| Compound | Space group | Method | Remark | Formation energy [eV/atom] |
|---|---|---|---|---|
| Mg₃Y₃IrSi₂ | P6̄2m, hexagonal | HSE06 hybrid DFT | doubtful: it includes the strain energy of another functional's geometry | -0.73 |
| TiGeN₂O | Cc, monoclinic | HSE06 hybrid DFT | - | -1.25 |